First-principles data

Ru migration by the interstitial mechanism in BN (P63/mmc) (hexagonal, charge +1, unpaired electrons: 1) was studied in r²SCAN (remark: If the spin changes on the way, to 3 unpaired electrons, the barrier in r2SCAN could be as low as 1.15 eV; If the spin changes on the way, to 3 unpaired electrons, the barrier in HSE06 could be as low as 1.23 eV), where its migration barrier (within the (0 0 1) plane) equals 1.47 eV.